{"formula": "gas-phase ligand exchange between CrO2Cl2 and Zn(C2H5)2 to form CrO2(C2H5)Cl and Zn(C2H5)Cl", "xc": "PW6B95-D3(BJ)//ωB97X-D3(BJ)", "remark": "not checked against measurements; a species has a lower, rearranged form", "reaction enthalpy at 298 K [kJ/mol]": -102.3}
{"formula": "monoclinic ZrO2", "case": "C_O-Va_O, charge -1, spin 1/2, on the O site with 4 Zr at a mean 2.21 Å and the O site with 3 Zr at a mean 2.09 Å, about C1 symmetry, nucleus: Zr with 6 O at 2.10 to 2.30 Å and 1 C at 2.19 Å, 6.19 Å from the atom with the most spin", "xc": "r²SCAN on HSE06 geometries", "remark": "hardly checked against measurements for such a metal; much of the isotropic part may be the PAW potential's error; the isotropic part is numerically unsure by about 3 MHz; the orbital term is left out, and may be large; the isotropic part lacks core polarization; in a test radical the isotropic part was over 25% off the all-electron value", "isotropic ⁹¹Zr hyperfine coupling a [MHz]": -13.5}
{"formula": "amorphous SiO2 with a surface OH density of 4.1 nm⁻²", "case": "C atom (in C4H8O; bonded to 3 H and C) of reacted butanal (inserted into a surface Si-O bond), adsorbate coverage of 0.69 per nm²", "xc": "HSE06 ΔSCF on r²SCAN+rVV10 geometries", "remark": "not checked against measurements; one small patch, and a learned potential made the glass; the surface is metastable, as it has a lower form; other products may be lower", "core-level C 1s binding-energy shift (relative to C bonded to 3 H and C in gaseous butanal) [eV]": -0.53}
{"formula": "wurtzite-type Al0.67Sc0.33N with boron substituted on 16.7% of the cation sites", "case": "(0001) film, 0% biaxial strain, Al24Sc16B8N48 SQS cell, homogeneous polarization switching via the h-BN-like structure", "xc": "r2SCAN", "spontaneous polarization (half the charge switched along c) [μC/cm²]": 103.0}
{"formula": "loss of one H atom from adsorbed CH3CH2CH2CH2 to the Ir(211) surface, leaving CH3CH2CHCH2* and H*", "xc": "optB88-vdW//rev-vdW-DF2", "remark": "not checked against measurements", "reaction energy (each species adsorbed separately) [eV]": -0.76}
{"formula": "gas-phase reaction cyclo[CH2CH2CH2CHCH] → cyclo[CH2CH2CHCHCH] + H", "xc": "a collision-limit estimate on PBE0-D3(BJ) with Lindemann falloff", "remark": "not checked against measurements", "log10 of an upper bound on the rate constant in s⁻¹ (300 °C, in 100 Pa of N2)": -13.4}
{"formula": "ionizing collision of an electron with a free TaOI2 molecule producing TaI2 + O⁺ + 2e", "xc": "r²SCAN-D4//ωB97X-D3(BJ)", "remark": "not checked against measurements; a ground state's spin is unsure", "thermochemical threshold energy at 0 K [eV]": 21.98}
{"formula": "monoclinic (P21/c) ZrO2 with Se on 6.25% of the anion sites", "case": "stress-free, Zr32O60Se4 cell", "xc": "r²SCAN+rVV10", "mean Bader charge of Zr [e]": 2.64, "mean Bader charge of O [e]": -1.34, "mean Bader charge of Se [e]": -1.04}
{"formula": "m-phase Hf0.5Zr0.5O2 (P21/c) containing indium at 3.12% and tantalum at 3.12% of all cations", "case": "fully relaxed, single Hf15Zr15InTaO64 SQS", "xc": "LDA", "mean static permittivity (at fixed strain)": 18.7, "lowest principal static permittivity (at fixed strain)": 15.2, "middle principal static permittivity (at fixed strain)": 19.4, "highest principal static permittivity (at fixed strain)": 21.4}
{"formula": "chlorinated α-Al2O3(0001) surface with 5.1 terminal Cl/nm² and 5.1 bridging OH/nm²", "case": "etch step *AlCl + *O + HF(g) + H2O(g) → *AlCl-F + *O-H + H2O(g) (HF splitting its H-F bond over AlCl and O, with H2O as the proton's relay), computational cell spanning 1.37 nm² in the surface plane", "xc": "r²SCAN+rVV10", "change in the cell's outward dipole (after the step, with any gaseous product gone, from the surface before the step) [e Å]": -0.07}
{"formula": "amorphous-phase Si2N2O", "case": "reaction Si-O + H2O → Si-OH + H-O of one molecule with one Si-O bond, representative scissile bond of 1.61 Å, attacked Si center bearing 3 O and 1 N, departing O 2-fold coordinated by Si with a bond angle of 122°", "xc": "r²SCAN+rVV10", "remark": "barely checked against measurements; a learned potential made the glass; probably about 0.2 eV too low, to judge by coupled cluster on molecules; the attacked bond doesn't fully break", "transition-state energy (relative to the free gas and the empty glass) [eV]": 2.32, "activation barrier (from the molecule's lowest state beside the bond) [eV]": 2.55}
{"formula": "rock-salt TiN", "sg": "Fm-3m", "case": "Ag on Ti's site next to a vacancy of Ti, in the lowest form on its migration path", "xc": "RPBE", "remark": "a rival form or path lies close; not checked against measurements", "relaxation volume [Å³]": 4.4}
{"formula": "CuAl2", "sg": "I4/mcm", "case": "interstitial Al", "xc": "r2SCAN", "remark": "not checked against measurements; its lowest form is Al on Cu's site plus Cu interstitial", "effective formation energy (stoichiometric crystal at 300 °C) [eV]": 1.56, "binding energy (positive if they attract) (Al on Cu's site and Cu interstitial) [eV]": 0.35}
{"formula": "2H-MoS2", "sg": "P63/mmc, #194", "case": "P_i defect", "xc": "HSE06", "distance from the P atom to its nearest neighbour, S (charge 0) [Å]": 1.92, "distance from the P atom to its nearest neighbour, S (charge -1) [Å]": 1.88}
{"formula": "CHCHCHCC adsorbed on Ni/Si-terminated NiSi(111) precovered with 13.0 Si per nm²", "case": "1.16 nm² cell", "xc": "rev-vdW-DF2", "net Bader charge on the adsorbate [e]": -2.99, "work function change on adsorption [eV]": -0.14, "highest harmonic wavenumber of the adsorbate [cm-1]": 3065}
{"formula": "bare W(110) slab", "case": "Al atom (in AlCl; bonded to Cl, and to 4 W of the surface) of reacted AlCl3 (split into AlCl (on W) and 2 × Cl (on W)), adsorbate coverage of 0.88 per nm²", "xc": "RPBE ΔSCF on r²SCAN+rVV10 geometries", "remark": "its lab check passed, but had no case like this; its calibration, in a metal, may not carry over; other products may be lower", "core-level Al 2p3/2 binding energy (from the Fermi level, calibrated to one measured line) [eV]": 72.52}